the (110) Mg2CuAl surface (space group P4mm, #99) (film thickness 6.4 Å) was studied in r²SCAN (remark: doubtful), where its average DOS within approximately ±0.2 eV of the Fermi level equals 0.400 states/eV per atom.

Within r²SCAN, the (11-20) surface of Hf3Co2NiSi3 (space group P3m1) (7.9 Å film) is found to have an average DOS within approximately ±0.2 eV of the Fermi level of 0.532 states/eV per atom.

the (001) PtCu surface (space group I41/amd, #141) (film thickness 15.2 Å) was studied in GGA-PBEsol, where its average DOS within approximately ±0.2 eV of the Fermi level equals 1.044 states/eV per atom.

the (101) Ti2Co2Pd surface (space group P4/mbm, #127) (film thickness 6.6 Å) was studied in r²SCAN, where its average DOS within approximately ±0.2 eV of the Fermi level equals 0.833 states/eV per atom.